Calculations on AlMe3 adsorbed on α-cristobalite SiO2(101) with 4.9 Si-H per nm² (adsorbed without dissociation, 0.61/nm²) with RPBE-D3//r²SCAN+rVV10 (remark: not checked against measurements) yield an adsorption energy with respect to half a free trimethylaluminium dimer of -0.03 eV.
Calculations on the reaction AlCH3(g) → AlCH3* (adsorption of a growth species) on 2×2 Ga adatom structure of clean GaN(000-1) (1.05 nm² slab cell) with HSE06-D3(BJ)//r²SCAN+rVV10 (remark: not checked against measurements; a bond of the slab itself opens) yield an E_ad (< 0 for a bound adsorbate) of -5.50 eV.
Calculations on AlCl3 adsorbed on hydroxylated α-Al2O3(0001), with 5.1 terminal OH and 5.1 bridging OH per nm² (adsorbed without dissociation, 0.73/nm²) with HSE06-D3//r²SCAN+rVV10 (remark: not checked against measurements; a bond of the surface opens) yield an adsorption energy using one-half the total energy of free Al2Cl6 as the zero of -2.07 eV.
Calculations on atomic sulfur on Ir(100) (S areal density 1.7 nm⁻², minimum-energy site) with rev-vdW-DF2 (remark: this method missed its lab check on pure metals; the real surface reconstructs, unlike this one) yield an adsorption energy of S relative to H2S(g) − H2(g) (negative = exothermic) of -2.88 eV.